First-principles data

According to DFT (LDA), Pd (Fm-3m) has a DOS near E_F (about ±0.2 eV) of 2.242 states/eV per atom and a ⟨v_F⟩ of 2.820 10⁵ m/s.

According to DFT (r2SCAN), HfSiO4 (P-3m1) has an electron effective mass m* of 0.79 mₑ.

At the DFT (PBE) level, CdGeNP (P3m1) (remark: without LO-TO splitting) shows a maximum zone-center phonon frequency (no LO-TO splitting) of 686 cm-1.

According to DFT (PBE), ZrWSi4 (F222) (remark: doubtful: it includes the strain energy of another functional's geometry) has a formation energy from the elements of -0.38 eV/atom.

According to PBE+U, BaCrO3 (P-3m1) has a formation energy from the elements of -2.57 eV/atom.

According to DFT (PBEsol), Sn3Si5 (P-43m) (+2.4% uniaxial strain along [111], other dimensions held) has a mean distance to the closest neighbouring atom of 2.485 Å, a shortest Si–neighbor distance in the first coordination shell of 2.414 Å and a largest Si–ligand distance in the first coordination shell of 2.618 Å.

According to PW91, CoIr (P4/nmm) (P4/nmm atomic arrangement with 50% mixed pairs) (remark: doubtful: it includes the strain energy of another functional's geometry) has a total energy with respect to the P4/nmm configuration with 17% unlike-atom pairs of -1.262 meV atom⁻¹.

At the MACE-MPA-0 (machine-learned potential) level, B2AlP2Sb (P3m1) shows an elastic stiffness c44 of 41.62 GPa, a Poisson's ratio ν_H in the Hill approximation of 0.305, a H_V (empirical estimate) of 6.473 GPa, a longitudinal wave velocity of the polycrystalline aggregate of 6.370 km s⁻¹, a transverse wave speed c_T in a polycrystalline solid of 3.377 km s⁻¹ and an elastic Debye temperature θ_D of 436.1 K.